Computed values

When MnGa2S4 [P-3m1] is calculated with rVV10 (remark: not the ground state), the density is 3.601 g/cm³, the mean distance to the nearest neighbour is 2.323 Å, the lattice constant a is 3.740 Å, the lattice constant c is 12.28 Å and the mean distance from the Mn site to its 6 nearest neighbours is 2.544 Å. Experimentally, MnGa2S4 (α, C2/c) has a density of 3.6 g/cm³ (X-ray density). When AgNiP [I4/mmm] is calculated with DFT (PBEsol), the bulk modulus is 140 GPa. When PdAg [Fd-3m] is calculated with HSE12 (remark: doubtful), the density of states within about 0.2 eV of the Fermi level is 0.249 states/eV per atom. When HfAgCu [P4/nmm] is calculated with DFT (PBEsol) (remark: without LO-TO splitting), the highest zone-center phonon is 192 cm⁻¹. When A15 Nb3Si [Pm-3n] (-0.5% uniaxial strain along [110]) is calculated with DFT (LDA), the density of states within about 0.2 eV of the Fermi level is 1.283 states/eV per atom, the energy relative to the unstrained cell is 0.253 meV/atom and the uniaxial stress, positive in tension is -1.109 GPa. When Pb7S2Se2Te3 [C2/m] is calculated with optPBE-vdW, the volume is 31.8 Å³ per atom. When Rb2H2Te [C2/c] (+1.6% biaxial strain in the (100) plane) is calculated with DFT (r2SCAN) (remark: doubtful: two programs disagree under PBEsol), the shortest distance from Rb to its first shell of neighbours is 3.456 Å. We ran MACE-MPA-0 (machine-learned potential) on ordered Mg0.25Cd0.5Zn0.25O [R3m] and found that its bulk modulus is 100 GPa. When Ba4Hf3O10 [I4/mmm] (at 4 GPa) is calculated with DFT (r2SCAN), the volume is 15.1 Å³ per atom. When Ta2PtAl3 [P63/mmc] is calculated with hybrid DFT (HSE06), the density of states within about 0.4 eV of the Fermi level is 0.293 states/eV per atom, the shear modulus (Hill average) is 119.7 GPa, the Young's modulus (Hill average) is 297.4 GPa, the elastic constant C11 is 339.8 GPa, the elastic constant C12 is 99.62 GPa and the elastic constant C13 is 119.7 GPa. When Sr2SeBr2 [C2/m] is calculated with HSE06+D3, the lattice constant a is 4.486 Å, the lattice constant c is 29.88 Å, the density is 3.962 g/cm³, the mean distance to the nearest neighbour is 3.058 Å and the mean distance from Se to its 6 nearest neighbours is 3.149 Å. When Nb4InC2P [P-6m2] is calculated with optB88-vdW, the density of states within about 0.2 eV of the Fermi level is 0.449 states/eV per atom.